{"compound": "amorphous indium gallium zinc oxide with an atomic ratio of In:Ga:Zn = 1:1:2", "system": "O atom (bonded to 1 Ga and 2 Zn at 1.84 to 1.97 Å), defect-free quenched configuration #3", "method": "r²SCAN", "remark": "such values missed their lab check; a learned potential made the glass", "quadrupole coupling C_Q of ¹⁷O [MHz]": 6.21, "field-gradient asymmetry η": 0.21}